DFT results

LaMnCrO6 [P-31c]; r²SCAN+U and HSE06; maximum polar-mode LO frequency ωLO 741 1/cm